DFT results

At the PET-MAD-S 1.6 (machine-learned potential) level, Ba2SrSc2S6 (barium strontium scandium sulfide) [#107] (remark: doubtful: the cell and its end members may not have kept one structure) shows an energy of mixing ΔE_mix (reference states: Ba3Sc2S6 and Sr3Sc2S6, both in space group Fmmm) of 13.11 meV/atom. At the SevenNet-l3i5 (machine-learned potential) level, the (010) surface plane of LiAuAsCl [#59] (11.9 Å thick film) shows an E_surf of 0.30 J m-2. At the PET-OMAD-S (machine-learned potential) level, the (100) surface plane of LiLaTiO4 (lithium lanthanum titanium oxide) [#129] (5.6 Å thick film) shows an E_surf of 0.78 J m-2. At the r2SCAN meta-GGA level, a (001) slab of hafnium oxide (~10 Å thick, outermost O replaced by Se) shows a calculated minimum direct band gap of 2.804 eV.